r2SCAN gives an O atom (bonded to 1 In and 2 Ga; 3.72 Å from the defect) (the higher in shift of 2 such) at interstitial H (charge -1; as a hydroxyl; nearest metals In at 2.4 Å, Ga at 2.6 Å, In at 2.8 Å, Ga at 3.1 Å and Ga at 3.3 Å) in amorphous In-Ga oxide (In:Ga = 1:1) (remark: not checked against measurements; a learned potential made the glass; metals trap two of the electrons, and in HSE06 such forms are almost never as stable as charge +1; without the cell's charged background, about 0.2 eV higher per unit of positive charge; with the core hole its sign may differ) a ΔEB(O 1s, initial state) with respect to the pristine-film O average of 0.33 eV and an O 1s BE shift (initial state only, same atom, defective minus pristine) of 0.09 eV.

r2SCAN predicts that an O atom (bonded to 3 Ga; 2.84 Å from the defect) at interstitial H (charge -1; as H on metal; nearest metals Ga at 1.6 Å, Ga at 1.8 Å, Ga at 3.3 Å, Ga at 3.3 Å and Ga at 3.4 Å) in non-crystalline Ga2O3 (remark: not checked against measurements; a learned potential made the glass; usually not the lowest form at this charge; without the cell's charged background, about 0.2 eV higher per unit of positive charge; with the core hole its sign may differ) has a ΔEB(O 1s, initial state) with respect to the pristine-film O average of 0.11 eV and an O 1s BE shift (initial state only, same atom, defective minus pristine) of 0.41 eV.

r2SCAN gives an O atom (bonded to 3 In and 1 Zn; 2.83 Å from the defect) at an O vacancy (charge +2; the missing O was bonded to 2 In, 1 Ga and 1 Zn; nearest metals Zn at 2.3 Å, Ga at 2.3 Å, In at 2.4 Å, In at 2.4 Å and Zn at 3.7 Å) in InGaZnO4 quenched into the amorphous state at 3 K ps⁻¹ (remark: not checked against measurements; a learned potential made the glass; without the cell's charged background, about 0.2 eV higher per unit of positive charge; with the core hole its sign may differ) a ΔEB(O 1s, initial state) with respect to the pristine-film O average of -0.14 eV and an O 1s BE shift (initial state only, same atom, defective minus pristine) of 0.28 eV.

r2SCAN gives an O atom (neighbours Ga at 1.87 Å (which has 4 O), Ga at 1.90 Å (3 O), Zn at 2.05 Å (4 O); 2.06 Å from the defect) at an O vacancy (charge 0; the missing O was bonded to 2 Ga and 1 Zn; nearest metals Ga at 1.4 Å, Zn at 1.9 Å, Ga at 2.0 Å, Ga at 3.3 Å and Ga at 3.4 Å) in Ga-Zn-O in the amorphous phase (Ga:Zn at. ratio 1:1) (remark: not checked against measurements; a learned potential made the glass; with the core hole its sign may differ) a ΔEB(O 1s, initial state) with respect to the pristine-film O average of -0.14 eV and an O 1s BE shift (initial state only, same atom, defective minus pristine) of 0.39 eV.

r2SCAN predicts that an O atom (bonded to 2 In and 1 Ga; 3.16 Å from the defect) at an O vacancy (charge 0; the missing O was bonded to 2 In, 1 Ga and 1 Zn; nearest metals Zn at 1.7 Å, Ga at 1.7 Å, In at 2.4 Å, In at 2.4 Å and Ga at 3.3 Å) in a-InGaZnO (In:Ga:Zn = 4:1:1) (remark: not checked against measurements; a learned potential made the glass; with the core hole its sign may differ) has a ΔEB(O 1s, initial state) with respect to the pristine-film O average of -0.08 eV and an O 1s BE shift (initial state only, same atom, defective minus pristine) of -0.15 eV.

r2SCAN predicts that an O atom (bonded to 2 In and 1 Zn; to 3 In and 1 Zn without the defect; 2.79 Å from the defect) at an O vacancy (charge +2; the missing O was bonded to 2 In and 1 Ga; nearest metals Ga at 2.3 Å, In at 2.5 Å, In at 2.6 Å, Zn at 2.9 Å and In at 3.1 Å) in a-InGaZnO (In:Ga:Zn = 3:2:1) (remark: not checked against measurements; a learned potential made the glass; without the cell's charged background, about 0.2 eV higher per unit of positive charge; with the core hole its sign may differ) has a ΔEB(O 1s, initial state) with respect to the pristine-film O average of 0.33 eV and an O 1s BE shift (initial state only, same atom, defective minus pristine) of -0.06 eV.

r2SCAN predicts that an O atom (bonded to 2 In and 1 Ga; 2.78 Å from the defect) at an O vacancy holding two H (charge 0; as two H on metals; the missing O was bonded to 2 In and 2 Ga; nearest metals Ga at 1.8 Å, In at 2.3 Å, Ga at 2.5 Å, In at 2.6 Å and Ga at 3.5 Å) in amorphous In-Ga oxide (In:Ga = 3:1) (remark: not checked against measurements; a learned potential made the glass; with the core hole its sign may differ) has a ΔEB(O 1s, initial state) with respect to the pristine-film O average of -0.05 eV and an O 1s BE shift (initial state only, same atom, defective minus pristine) of 0.04 eV.

r2SCAN gives an O atom (bonded to 2 In and 1 Ga; 3.65 Å from the defect) at an O vacancy (charge 0; the missing O was bonded to 2 In and 1 Ga; nearest metals In at 1.6 Å, Ga at 1.7 Å, In at 2.2 Å, In at 3.1 Å and Zn at 3.5 Å) in a-InGaZnO (In:Ga:Zn = 3:1:1) (remark: not checked against measurements; a learned potential made the glass; with the core hole its sign may differ) a ΔEB(O 1s, initial state) with respect to the pristine-film O average of 0.22 eV and an O 1s BE shift (initial state only, same atom, defective minus pristine) of 0.01 eV.

r2SCAN predicts that an O atom (bonded to 1 In and 2 Ga; 3.44 Å from the defect) at an O vacancy (charge 0; the missing O was bonded to 1 In and 2 Ga; nearest metals Ga at 1.2 Å, In at 2.2 Å, Ga at 2.6 Å, Ga at 2.8 Å and Ga at 3.5 Å) in In-Ga-O in the amorphous phase (In:Ga at. ratio 1:2) (remark: not checked against measurements; a learned potential made the glass; with the core hole its sign may differ) has a ΔEB(O 1s, initial state) with respect to the pristine-film O average of 0.05 eV and an O 1s BE shift (initial state only, same atom, defective minus pristine) of 0.29 eV.

r2SCAN predicts that an O atom (bonded to 1 In and 3 Zn; 3.43 Å from the defect) at an O vacancy (charge 0; the missing O was bonded to 2 In and 2 Zn; nearest metals In at 1.6 Å, Zn at 1.8 Å, In at 2.3 Å, Zn at 2.5 Å and Zn at 3.4 Å) in a-InGaZnO (In:Ga:Zn = 2:1:3) (remark: not checked against measurements; a learned potential made the glass; with the core hole its sign may differ) has a ΔEB(O 1s, initial state) with respect to the pristine-film O average of 0.22 eV and an O 1s BE shift (initial state only, same atom, defective minus pristine) of 0.07 eV.

r2SCAN predicts that an O atom (bonded to 2 In and 1 Ga; 3.63 Å from the defect) at interstitial H (charge -1; as a hydroxyl; nearest metals In at 2.5 Å, In at 2.6 Å, Zn at 2.6 Å, Zn at 2.7 Å and Zn at 2.7 Å) in a-InGaZnO (In:Ga:Zn = 3:1:2) (remark: not checked against measurements; a learned potential made the glass; metals trap two of the electrons, and in HSE06 such forms are almost never as stable as charge +1; includes a lasting rearrangement of the glass; without the cell's charged background, about 0.2 eV higher per unit of positive charge; with the core hole its sign may differ) has a ΔEB(O 1s, initial state) with respect to the pristine-film O average of -0.45 eV and an O 1s BE shift (initial state only, same atom, defective minus pristine) of 0.21 eV.

r2SCAN predicts that an O atom (of a hydroxyl; neighbours Ga at 1.88 Å (which has 5 O), Zn at 2.09 Å (5 O); H at 0.966 Å; 0.97 Å from the defect) at interstitial H (charge -1; as a hydroxyl; nearest metals Ga at 2.4 Å, Zn at 2.7 Å, Ga at 2.7 Å, Ga at 3.0 Å and Zn at 3.1 Å) in amorphous Ga-Zn oxide (Ga:Zn = 2:1) (remark: not checked against measurements; a learned potential made the glass; metals trap two of the electrons; without the cell's charged background, about 0.2 eV higher per unit of positive charge; with the core hole its sign may differ) has a ΔEB(O 1s, initial state) with respect to the pristine-film O average of 0.18 eV and an O 1s BE shift (initial state only, same atom, defective minus pristine) of 0.71 eV.